GeSbTe (P-3m1) by r²SCAN+rVV10 → bulk elastic modulus 31 GPa
Ta$_{18}$Pt$_2$AlSb$_3$ (P$\bar{3}$, no. 147) by r²SCAN+rVV10 → bulk elastic modulus 211 GPa
Ru3In2Sb5 (I-43m) by r²SCAN+rVV10 → bulk elastic modulus 130 GPa
HfZrBr$_8$ (C2, no. 5) by r²SCAN+rVV10 → bulk elastic modulus 22 GPa
Cs$_3$Ge (C2, no. 5) by r2SCAN → bulk elastic modulus 3 GPa
LaCd$_9$Zn$_2$ (I4$_1$/amd, no. 141) by r2SCAN → bulk elastic modulus 67 GPa
AgAu$_4$I$_5$ (C2, no. 5) by r2SCAN → bulk elastic modulus 9 GPa
BeTaTe (Cmcm, no. 63) by r2SCAN → bulk elastic modulus 44 GPa
Hf$_3$Se (Cmcm, no. 63) by r2SCAN → bulk elastic modulus 128 GPa
Li$_2$V$_2$SeS$_3$ (Pmc2$_1$, no. 26) by r²SCAN+rVV10 → bulk elastic modulus 63 GPa
Ti$_3$O$_5$ (C2/m, no. 12) by r2SCAN → bulk elastic modulus 193 GPa
Sb$_4$As$_2$Te$_3$ (P$\bar{3}$m1, no. 164) by r²SCAN+rVV10 → bulk elastic modulus 41 GPa